Computed values

[r2SCAN+rVV10] trigonal BiNiTe in P3m1: calculated monolayer bandgap Eg = 0.00 eV
[DFT-HSE06] rhombohedral GaSnBiTe in R3m: calculated monolayer bandgap Eg = 0.68 eV
[DFT-HSE06] monoclinic GdInI₆ in C2: calculated monolayer bandgap Eg = 2.63 eV
[DFT-HSE06] trigonal HfW₂O₈ in P3̄m1: calculated monolayer bandgap Eg = 5.43 eV
[r2SCAN+rVV10] monoclinic ZrTaS₄ in C2/m: calculated monolayer bandgap Eg = 0.00 eV
[DFT-HSE06] rhombohedral YOCl in R3̄m: calculated monolayer bandgap Eg = 5.90 eV
[r2SCAN+rVV10] monoclinic GeSiS₃ in P2₁/c: calculated monolayer bandgap Eg = 2.80 eV, calculated smallest direct gap of the isolated layer = 2.80 eV
[r2SCAN+rVV10] Ce2PbAt2 in P-3m1: calculated monolayer bandgap Eg = 0.61 eV, calculated smallest direct gap of the isolated layer = 0.61 eV, calculated SOC-included band gap Eg of the monolayer = 0.32 eV
[r2SCAN+rVV10] monoclinic MgGe₂Br₆ in C2/m: calculated monolayer bandgap Eg = 2.92 eV, calculated smallest direct gap of the isolated layer = 3.30 eV
[DFT-HSE06] triclinic GaSe₂ in P1̄: calculated monolayer bandgap Eg = 1.72 eV
[r2SCAN+rVV10] monoclinic CaSnI₄ in C2/m: calculated monolayer bandgap Eg = 2.75 eV, calculated smallest direct gap of the isolated layer = 2.95 eV, calculated SOC-included band gap Eg of the monolayer = 2.61 eV
[DFT-HSE06] orthorhombic PtSO₄ in Ibam: calculated monolayer bandgap Eg = 3.24 eV
[r2SCAN+rVV10] monoclinic NaUCl₆ in C2/m: calculated monolayer bandgap Eg = 1.71 eV, calculated minimum spin-conserving direct band gap of the monolayer = 1.71 eV, calculated SOC-included band gap Eg of the monolayer = 1.42 eV
[DFT-HSE06] NiI2 in R-3m: calculated monolayer bandgap Eg = 2.39 eV
[DFT-HSE06] HgSb2F12 in P-1: calculated monolayer bandgap Eg = 5.38 eV
[DFT-HSE06] monoclinic Al(OH)₃ in P2₁/c: calculated monolayer bandgap Eg = 6.17 eV
[DFT-HSE06] PuSnCl5 in P21/m: calculated monolayer bandgap Eg = 3.26 eV
[DFT-HSE06] trigonal Bi₂Se₃ in P3̄m1: calculated monolayer bandgap Eg = 1.44 eV
[DFT-HSE06] PtCr2O8 in C2/m: calculated monolayer bandgap Eg = 2.26 eV
[DFT-HSE06] orthorhombic SiAs₂ in Pbam: calculated monolayer bandgap Eg = 2.09 eV
[DFT-HSE06] monoclinic SnI₂O₆F₂ in P2₁: calculated monolayer bandgap Eg = 5.10 eV
[r2SCAN+rVV10] orthorhombic C₁₀H₈Br₂CdN₂ in Pban: calculated monolayer bandgap Eg = 1.90 eV, calculated smallest direct gap of the isolated layer = 2.28 eV
[DFT-HSE06] monoclinic CaCd₂Br₆ in C2/m: calculated monolayer bandgap Eg = 4.70 eV
[DFT-HSE06] trigonal BiGeTe₃ in P3̄1m: calculated monolayer bandgap Eg = 1.63 eV